compound; symmetry; case; method; remark; net magnetization [Bohr magnetons per atom]
Fe16InGa; C2/m; -; r²SCAN; -; 2.36
intermetallic MoRu2Co; P-6m2; -; WC; -; 0.39
uranium dibismuthide; P4/nmm; (100) slab, 4.4 Å film; r²SCAN; "not the ground state; doubtful: the cell isn't fully relaxed"; 0.74
ZrCo3Ni3Si6; Cmm2; -; LDA; doubtful: the smearing may have much effect on the result; 0.00
uranium iron arsenide (UFeAs2); P4/nmm; (100) slab, 3.9 Å film; PBEsol+SOC; -; 0.09
Fe3Ga2; R-3m; (11-20) surface, 8.1 Å film; PBEsol; -; 1.33
rubidium rhenium chloride (Rb2ReCl6); Fm-3m; (111) slab, 5.7 Å film; HSE06; not the ground state; 0.33
Ru3PtGeSi3; -; (110) film, about 11 Å thick, with V for the outermost Si; PBEsol; -; 0.08